{"formula": "ZrGeO4", "sg": "Cmmm", "xc": "rigid-ion Morse (force field)", "arithmetic mean of the Voigt and Reuss shear moduli [GPa]": 135.3, "Young's modulus (Voigt–Reuss–Hill average) [GPa]": 348.6, "VRH Poisson's ratio": 0.288, "polycrystalline longitudinal sound velocity [km s⁻¹]": 8.933, "shear sound speed (polycrystalline) [km s⁻¹]": 4.871, "Debye temperature derived from elastic moduli [K]": 726.0}
{"formula": "TaNbP2", "sg": "Imm2", "xc": "PBEsol", "arithmetic mean of the Voigt and Reuss shear moduli [GPa]": 119.6, "Young's modulus (Voigt–Reuss–Hill average) [GPa]": 301.9}
{"formula": "cubic Li₃Bi", "xc": "PBEsol", "arithmetic mean of the Voigt and Reuss shear moduli [GPa]": 23.46, "Young's modulus (Voigt–Reuss–Hill average) [GPa]": 55.85, "elastic stiffness constant C11 [GPa]": 41.89, "elastic stiffness constant C12 [GPa]": 24.13, "elastic stiffness constant C44 [GPa]": 43.90}
{"formula": "SiNb₂N₃", "sg": "P3̄m1, trigonal", "xc": "PET-OMat-S (machine-learned potential)", "arithmetic mean of the Voigt and Reuss shear moduli [GPa]": 151.2, "Young's modulus (Voigt–Reuss–Hill average) [GPa]": 384.5, "elastic stiffness constant C11 [GPa]": 491.5, "elastic stiffness constant C12 [GPa]": 220.7, "elastic stiffness constant C13 [GPa]": 141.0, "elastic stiffness constant C33 [GPa]": 536.5}